the aqueous cleavage of the Si-Cl bond of SiH(SiH3)2-Cl (a cluster model of silicon after a halogen's etch) by water, 3 further explicit waters, in pure water, associative path / ωB97M-V/SMD//B3LYP-D4 (remark: this method missed its lab check; no saddle was found, so a constrained structure stands in for it) / ΔG‡(TS1) vs. separated reactants (Si–O formation, 25 °C) 27.4 kJ/mol
reaction Al(MeCp)I2* → Al(MeCp)I* + I* on Al/Sc-terminated Al3Sc(111) / rev-vdW-DF2 / aluminum-iodine distance in the activated complex (bond being broken) 3.19 Å / magnitude of the TS imaginary frequency with the slab atoms held fixed 11 cm⁻¹ / net Bader charge of the adsorbate at the transition state -1.00 e / E_ZPE(TS) − E_ZPE(IS) -0.01 eV
bare Ru(0001), reaction Hf(MeCp)2Me(OMe) → C14H19HfO* + H* (by C-H scission; Hf(MeCp)2Me(OMe) = methoxo(methyl)bis(methylcyclopentadienyl)hafnium) at a full inhibitor layer of ethanol (bound by EtOH → C2H5O* + ½ H2; 5.7 per nm²), less one molecule per cell,, 1.57 nm² cell / optB88-vdW//r2SCAN+rVV10 (remark: not checked against measurements; the inhibitors move aside, over an unknown barrier) / reaction energy with the products still adsorbed, referenced to the separated reactants -0.36 eV
gaseous RhOF, name: fluorooxorhodium / r2SCAN-D4//ωB97X-D3(BJ) (remark: not checked against measurements) / vertical ionization potential 10.23 eV / AIE 9.99 eV / vertical electron affinity 2.56 eV / electron affinity (adiabatic) 2.70 eV / VDE (anion) 2.84 eV
aqueous conversion of [Ge(HO2)2(OH)4]²⁻ (octahedral, singlet, ligand bound by 2 O, protonated at O ×2) to [GeO(HO2)2(OH)2]²⁻ (trigonal bipyramidal, singlet, ligand bound by 2 O, protonated at O ×2), balanced by liquid water; ligand, in any protonation state: peroxide / ωB97M-V/SMD//B3LYP-D4 with no outer waters (remark: not checked against measurements) / standard ΔG at 25 °C 23.6 kJ/mol
perovskite CaTiO3, (110) film at -2% biaxial strain, space group Pnma, pseudocubic axes a ≤ b, single domain at 0 K and fixed strain / DFT-LDA (remark: the same calculation in r2SCAN+rVV10 missed its lab check; functionals disagree over twofold along one direction; r2SCAN+rVV10 overestimates undoped CaTiO3's permittivity) / isotropic average of the static dielectric tensor 172 / static out-of-plane permittivity 231 / static k-value in the a direction 225 / static dielectric tensor component εbb 225 / static dielectric constant along c 65.5
gaseous GaCl2(OiPr), name: dichloro(isopropoxo)gallium / B2GP-PLYP-D3(BJ)//ωB97X-D3(BJ) (remark: not checked against measurements) / vertical ionization potential 10.58 eV / vertical electron affinity 0.10 eV / electron affinity (adiabatic) 1.46 eV / VDE (anion) 2.94 eV
electron-impact cracking of NbF4(NCO) gas to NbF4⁺ + NCO + 2e⁻ / B2GP-PLYP-D3(BJ)//ωB97X-D3(BJ) (remark: not checked against measurements) / Eth (thermochemical, 0 K) 12.17 eV